orthorhombic Cs2LiHfSb2 (Ibam, no. 72) by r2SCAN+rVV10 => mean Bader basin volume (Cs) 41.0 Å³, mean Bader basin volume (Li) 4.4 Å³, mean Bader basin volume (Hf) 20.6 Å³, mean Bader basin volume (Sb) 53.7 Å³
V5Mn4Ir (P4/mmm) by r2SCAN => permittivity at 633 nm (ε1) 2.4, permittivity at 633 nm (ε2) 21
tetragonal NiRh2Ir (P4mm, no. 99) by r2SCAN => field gradient Vzz (Ni) 2.20 ×10²¹ V/m², field gradient's asymmetry (Ni) 0.00, quadrupole coupling size (Ni) 8.62 MHz, highest NQR line (Ni) 4.31 MHz
monoclinic Y4CoIn (C2/c, no. 15) by r2SCAN => mean Bader charge (Y) 1.17 e, mean Bader charge (Co) -2.38 e, mean Bader charge (In) -2.30 e
monoclinic KCeP4O12 (P21/c, no. 14) by r2SCAN+U => other spins edge below the valence band top 2.80 eV, other spins edge above the conduction band bottom 0.89 eV
rhombohedral CaPd2Au (R-3m, no. 166) by r2SCAN => volume 19.1 Å³/atom
monoclinic V2SiTe4 (P21/c, no. 14) by r2SCAN+rVV10 => energy above hull 67 meV/atom, cohesive energy 3.94 eV/atom, density 6.26 g/cm³, formation energy with spin-orbit coupling -0.401 eV/atom
post-perovskite magnesium metagermanate (Cmcm, no. 63) by r2SCAN => mean Bader charge (Mg) 1.77 e, mean Bader charge (Ge) 2.52 e, mean Bader charge (O) -1.43 e
La2Mg4RhPt (Amm2) by r2SCAN => computed band gap with spin-orbit coupling 0.00 eV
monoclinic Ca2Mn(BO3)2 (C2/m, no. 12) by r2SCAN+U => quadrupole coupling size (Mn) 25.4 MHz, highest NQR line (Mn) 7.33 MHz, field gradient Vzz (B) 2.69 ×10²¹ V/m², field gradient's asymmetry (B) 0.11, quadrupole coupling size (B) 2.64 MHz, highest NQR line (B) 1.32 MHz
Y2Au4ZnIn (P4/mmm) by r2SCAN => electrons per atom (filled shells, Y 4d) 2.4, band centre from the Fermi level (filled shells, Y 4d) -2.99 eV, electrons per atom (filled shells, Au 5d) 9.6, band centre from the Fermi level (filled shells, Au 5d) -4.85 eV, electrons per atom (filled shells, Zn 3d) 10, band centre from the Fermi level (filled shells, Zn 3d) -7.41 eV
monoclinic NdCrO4Cl (C2/m, no. 12) by r2SCAN => electron density of states mass 2.7 m_e, effective density of conduction states at 300 K 1.1e+20 per cm³, distance to the next conduction band 0.09 eV, hole mass 1.7 m_e, hole density of states mass 9.3 m_e, effective density of valence states at 300 K 7.2e+20 per cm³